DFT results

LaPt2CuZn (I-4m2) | r²SCAN | shear modulus: 23.2 GPa | Young's modulus: 65.5 GPa | Poisson ratio: 0.41 | density: 11.5 g/cm³ | hydrostatic bulk modulus: 119 GPa | universal anisotropy index: 0.27
YbNiO3 (P21/c) | r²SCAN+U shifted to the HSE06 gap | computed onset above band gap: 0.22 eV | onset of direct absorption at 10 per μm: 1.40 eV | direct absorption at 589 nm: 54 per μm | efficiency of an ideal solar cell 0.5 μm thick by direct absorption: 26.3 %